First-principles data

Calculations on gaseous Mg(EtCp)(NH2) (name: amido(ethylcyclopentadienyl)magnesium) with ωB97M-V without VV10//ωB97X-D3(BJ) (remark: not checked against measurements) yield an average static electronic dipole polarizability of 16.2 Å3.

With r²SCAN+rVV10//rev-vdW-DF2, we obtain for the reaction Pt(CH3)3(Cp)* → Pt(CH2)(CH3)2(Cp)* + H* on Si-terminated PtSi(011) (axes b < a < c) precovered with 3.8 CH3 per nm² (1.58 nm² cell) (remark: the same calculation in rev-vdW-DF2 missed its lab check on clean surfaces' barriers) an energy barrier for the surface reaction from the adsorbed initial state of 2.28 eV and an energy of the activated complex relative to the reactant in the gas phase of 0.35 eV.

With r²SCAN+rVV10 on rescaled r²SCAN geometries, we obtain for C in an interstitial position (C_i) in nickel disilicide (No. 225) (under 1 bar each of CH4 and H2, if no compound forms) (remark: not checked against measurements) a base-10 logarithm of the solid solubility of carbon at 100 °C in atoms per matrix atom of -52.5, a base-10 logarithm of the solid solubility of carbon at 400 °C in atoms per matrix atom of -26.4 and a base-10 logarithm of the solid solubility of carbon at 800 °C in atoms per matrix atom of -14.1.

With HSE06, we obtain for V_Ga near the HfO2/GaN(0001) interface (4.2 Å into the GaN from interface 2, the N face, (000-1), of GaN against HfO2, at a site bonded to 4 N) (remark: one site in one model) a net spin magnetic moment in charge state 0 of 3 μ_B, a shortest N-N distance across the vacancy in charge state 0 of 3.34 angstrom and a largest Hirshfeld-projected spin on any one atom, an N atom, charge state 0 of 0.72 μ_B.

Calculations on Ga in place of one Sc atom 2.6 Å below the Sc-terminated ScSi(010) surface (axes c < a < b) with r²SCAN+rVV10 on rescaled rev-vdW-DF2 geometries (remark: the same calculation in rev-vdW-DF2 missed its lab check on pure metals; run without spin, though it may be magnetic) yield a ΔE_sub (Ga from GaH3(g) − 3/2 H2(g), Sc to Sc(s)) of 1.55 eV.

Calculations on the reaction Ti(N(CH3)2)3Cp(g) + 2 SiH3N(CH3)2(g) → TiSi2(s) + CpH(g) + 3 HN(CH3)2(g) + 2 CH3NCH2(g) + 2 H2(g) with ωB97M(2) with measured sublimation enthalpies and rev-vdW-DF2's formation energy of the solid (remark: the same calculation in ωB97M-V missed its lab check) yield a heat of reaction at 298 K (ΔH) of 2.96 eV.

Calculations on an In atom (neighbours O at 2.05, 2.12, 2.12 and 2.14 Å; nearest metal Ga at 2.97 Å; 1.92 Å from the defect) at an O vacancy with one H 3.2 Å away (charge 0; as H on metal; the missing O was bonded to 2 Ga and 1 Zn; the metals nearest to the vacant site are Ga at 1.8 Å, In at 1.9 Å, Zn at 1.9 Å, Ga at 3.2 Å and Ga at 3.3 Å) in amorphous InGaZnO_x (In/Ga/Zn molar ratio 2/1/1) with r2SCAN (remark: a learned potential made the glass; this form is never the stable one in HSE06) yield an integrated s spin density within the atom's PAW sphere of 0.024 electrons, a p-orbital spin population in the atom's PAW sphere of 0.034 electrons and a d spin density integrated over the atom's PAW sphere of 0.016 electrons.

With PBEsol on HSE06 geometries, we obtain for a vacancy on the Al sublattice next to a substitutional B impurity at the Al site (VAl–BAl) in wurtzite aluminum nitride (charge -1, spin 1, about C1 symmetry, nucleus: Al with 4 N at 1.87 to 1.95 Å, 1.95 Å from the atom with the most spin) (remark: the isotropic part lacks core polarization) an a_iso(²⁷Al) of -10.3 MHz and an axial part b of the aluminum-27 hyperfine interaction (A∥ = A_iso + 2b) of 0.38 MHz.

Calculations on an O atom (neighbours Zn at 1.89 Å (which has 3 O), Zn at 1.91 Å (3 O), Zn at 1.95 Å (4 O), Zn at 2.13 Å (4 O); 2.73 Å from the defect) at an O vacancy (charge +2; the missing O was bonded to 1 Ga and 2 Zn; nearest metals Ga at 2.3 Å, Zn at 2.4 Å, Zn at 2.9 Å, Ga at 2.9 Å and Ga at 3.1 Å) in amorphous Ga-Zn oxide (Ga:Zn = 1:1) with LAK on r²SCAN geometries (remark: such values missed their lab check; a learned potential made the glass; the sign means little, as η is near 1) yield a ¹⁷O quadrupole coupling constant (C_Q) of 2.23 MHz and an asymmetry parameter η of the electric field gradient tensor of 0.93.

With LAK on r²SCAN geometries, we obtain for an O atom (bonded to 2 In and 1 Zn; 2.89 Å from the defect) at an O vacancy (charge 0; the missing O was bonded to 1 In, 1 Ga and 1 Zn; nearest metals Ga at 1.6 Å, In at 1.6 Å, Zn at 2.0 Å, In at 3.3 Å and Zn at 3.4 Å) in amorphous InGaZnO_x (In/Ga/Zn molar ratio 2/1/2) (remark: such values missed their lab check; a learned potential made the glass) a ¹⁷O quadrupole coupling constant (C_Q) of 5.13 MHz.

Calculations on the pre-reaction complex of the gas-phase protolysis TiCl4 + CH3CH2OH → Ti(CH3CH2O)Cl3 + HCl (singlet) with PW6B95-D3(BJ)//ωB97X-D3(BJ) (remark: not checked against measurements) yield a 298 K enthalpy referenced to the isolated reactants of -49.1 kJ mol⁻¹.

Calculations on Ni substituting for Al at the Σ3 (111)[1-10] symmetric tilt grain boundary in CsCl-type RuAl (3.24 solute atoms per nm²) with LDA + Landauer transport (remark: the same calculation in r2SCAN missed its lab check on pure metals' clean boundaries; may not be converged; its magnetic state is unsure) yield a RA_↑ of 3.72 fΩ m² and a RA of the spin-down channel alone of 3.72 fΩ m².